{"formula": "InLa2Ge", "sg": "Fm-3m, No. 225", "xc": "WC", "remark": "doubtful: it includes the strain energy of another functional's geometry", "E_form [eV per atom]": -0.54}